Computed values

Cd3SSe2 (P-3m1), (11-20)-oriented surface, 7.9 Å thin film by PBEsol → theoretical smallest direct gap 0.579 eV
In2GaPAs2 (Imm2) by PBEsol → bulk modulus 60 GPa
NbMn (R-3m), (10-10) surface, 6.0 Å film by PBE (remark: doubtful) → surface energy 2.07 J/m²
Ti4CN (Cmmm), neutral C vacancy defect, 24-atom cell, chemical potentials of the pure elements by PET-OMAD-S (machine-learned potential) → formation energy 2.69 eV
TiCrSb2 (P-3m1), (10-10)-oriented surface, 7.0 Å thin film by PW91 (remark: doubtful: it includes the strain energy of another functional's geometry) → surface energy 1.05 J/m²
CaMgF4 (Cmmm), (010) surface, 10.7 Å film by PBEsol → electron affinity 2.45 eV
yttrium oxide (Pccn), (010)-oriented surface, 18.2 Å thin film by rSCAN (remark: doubtful: it includes the strain energy of another functional's geometry) → surface energy 0.76 J/m² [experimental value: Y2O3 (cubic, Ia-3): mean surface energy = 1.66 J/m² (surface enthalpy)]
tetragonal tungsten disilicide, neutral Si vacancy defect, 27-site supercell by PBE → density of states within about 0.4 eV of the Fermi level 0.327 states/eV per atom
hafnium silicate (F-43m), Ga-for-Si substitution, 1/4 substitution by MS2 → theoretical widest gap near the Fermi level 4.863 eV, theoretical gap between filled and empty levels 0.000 eV [experimental value: undoped HfSiO4 (amorphous): band gap = 6.0 eV]
Ti3MoSi4 (Pmmm), Fe substituting for Mo, under -1.5% of biaxial strain in the (010) plane (on the ordered crystal's own axes), 1 in 4 by PBEsol → density of states within about 0.4 eV of the Fermi level 0.654 states/eV per atom, spin polarisation near the Fermi level -0.69 %, net spin moment of the cell 1.975 μB, largest spin moment on one atom 1.711 μB
2H-AgCoO2 (P63/mmc), Ge substituting for Co, 1 in 8 by r2SCANh (remark: doubtful) → net spin moment of the cell 0.500 μB, largest spin moment on one atom 0.147 μB
ZrTi2N3 (I4/mmm), neutral N vacancy defect (next to 5 Ti and 1 Zr), 30-atom cell, chemical potentials of the pure elements by PBE → formation energy 2.64 eV